Simulation summary

* orthorhombic Al$_6$AgNi$_3$Pt$_2$ [Amm2]: DFT-r2SCAN average volume per atom 13.3 Å^3/atom
* Cr3GaC2 [P63/mmc], +1% uniaxial strain along [11-20], other dimensions held: HSEsol magnetic moment 1.03 μ_B/atom
* monoclinic ordered Pd$_4$Te$_{0.5}$Se$_{0.5}$ [C2]: DFT-r2SCAN shortest center-to-vertex distance in the Se coordination polyhedron 2.404 Å, maximum first-shell bond length around selenium 2.668 Å
* tetragonal HfSiC$_2$ [P$\bar{4}$m2]: MS2 (remark: doubtful: it includes the strain energy of another functional's geometry) E$_{form}$ 0.09 eV atom⁻¹
* SnGe5 [Cm], at 0.5 GPa: GFN1-xTB (tight binding) average volume per atom 25.3 Å^3/atom
* monoclinic PbSn$_4$SiN$_2$ [P2/m]: DFT-r2SCAN E$_{form}$ 0.54 eV atom⁻¹
* Cs2BaCd2S4 [C2/m]: DFT-PBEsol E$_{form}$ -1.20 eV atom⁻¹
* rhombohedral Al$_4$CdSb$_4$Se [R3m], ε_[11$\bar{2}$0] = -2.4%, uniaxial: TASK calculated band-gap energy 1.79 eV
* tetragonal Sn$_2$Ge$_2$SSe$_3$ [I4/mmm], at a pressure of 4 GPa: SCAN average volume per atom 22.7 Å^3/atom
* tetragonal Au$_2$MgSiS$_4$ [I$\bar{4}$2m]: DFT-r2SCAN harmonic mean of the directional hole effective masses 0.445 m₀
* Cu4Ge2SeSTe4 [Cm, monoclinic]: PET-OMAD-S (machine-learned potential) average volume per atom 24.0 Å^3/atom
* rhombohedral SnMo$_3$Nb$_3$Ge [R3]: PET-OMAD-S (machine-learned potential) Hill-averaged shear modulus G$_H$ 86.04 GPa, Hill-averaged Young's modulus 224.1 GPa, c$_{11}$ 299.8 GPa, c$_{12}$ 128.8 GPa, c$_{13}$ 138.2 GPa, c$_{33}$ 288.5 GPa
* trigonal Cu$_5$Ag$_4$Co$_3$ [P3m1]: DFT-r2SCAN lattice parameter a 2.669 Å, c lattice constant 26.09 Å, crystal density 9.553 g/cm3, mean distance to the closest neighbouring atom 2.551 Å
* rhombohedral In$_2$Hf$_5$N$_3$ [R$\bar{3}$m]: PET-OMat-S (machine-learned potential) c$_{44}$ 93.70 GPa, ν (Hill average) 0.259, speed of sound (longitudinal, polycrystalline) 4.723 km s⁻¹, transverse wave speed c$_T$ in a polycrystalline solid 2.695 km s⁻¹, Debye temperature (elastic) 354.8 K
* Ti4AlSiC2 [P-6m2]: rVV10 mean density of states in a window of roughly ±0.2 eV centred on E$_F$ 0.408 states/eV per atom
* triclinic C$_9$H$_7$N$_5$ [P$\bar{1}$], at a pressure of 1.5 GPa: r2SCAN+D3(BJ) electron effective mass m* 2.45 m₀
* monoclinic TiGeO$_4$ [C2/m]: DFT-r2SCAN E$_{form}$ -2.56 eV atom⁻¹
* PbI$_2$, ultrathin sheet, under an in-plane biaxial strain of -0.5%: WC CBM depth below vacuum 3.83 eV
* monoclinic YGdO$_4$ [C2/m], C2/m configuration, 64% heteroatomic pairs: DFT-r2SCAN harmonic mean of the directional hole effective masses 1.591 m₀, maximum site-projected spin moment 6.748 μ_B
* Ba2Si3O8 [P21], -1.5% biaxial strain in the (001) plane: DFT-r2SCAN maximum first-shell bond length around oxygen 1.667 Å, strain along the (001) plane normal 1.157 %
* orthorhombic La$_2$LiO$_3$H [Immm]: MS-PBEl electron effective mass m* 0.66 m₀
* Al2Se3 [Imm2]: PBE0 calculated band-gap energy 3.20 eV; vs experimental value: Al2Se3 (wurtzite, P63mc): band gap = 3.1 eV (298 K)
* rhombohedral BiCoO [R$\bar{3}$m]: DFT-PBEsol mean density of states in a window of roughly ±0.2 eV centred on E$_F$ 0.673 states/eV per atom, maximum site-projected spin moment 2.078 μ_B
* orthorhombic Ni$_8$Fe$_3$Mn [Fmmm], under +4.5% shear between [001] and [010]: DFT-r2SCAN mean density of states in a window of roughly ±0.4 eV centred on E$_F$ 0.655 states/eV per atom, spin polarisation near the Fermi level -56.18 %, maximum site-projected spin moment 3.625 μ_B, strain energy per atom 9.082 meV/atom, shear stress σ$_s$ 5.768 GPa